Simulation summary

We ran HSE06+D3(BJ) on a sheet of WMoS2Te2 (Pm) (1 layer) and found that its computed lowest direct band-gap energy E_dir is 1.929 eV.